Calculations on RbNdSnBr₆ (space group #149) with r²SCAN+rVV10 yield a Rb 4p orbital occupancy per atom of 6.0, a VBM-referenced center of mass of the occupied Rb 4p partial DOS of -9.86 eV, a Nd 5d orbital occupancy per atom of 1.7, a Sn 5s orbital occupancy per atom of 2.0, a VBM-referenced center of mass of the occupied Sn 5s partial DOS of -4.65 eV and a Sn 5p orbital occupancy per atom of 1.4.